Calculated properties

## amorphous SiO2 with 4.1 OH per nm², reaction O-H* + RuO4 → O-RuO3(OH)* at a full inhibitor layer of trimethoxy(phenyl)silane (bound by SiPh(OMe)3 + H* → SiC8H11O2* + CH4O; 2.1 per nm²), 1.45 nm² cell
optB88-vdW//r2SCAN+rVV10 results
remark: not checked against measurements; one patch of a glass that a learned potential made; the slab has a lower form
transition-state energy (relative to the separated reactants): 0.85 eV
activation barrier (from the adsorbed state): 1.44 eV
shift of the transition-state energy by the inhibitor (inhibited less uninhibited surface, each at its best site): 0.32 eV
reaction energy (from the separated reactants to the adsorbed products): 0.65 eV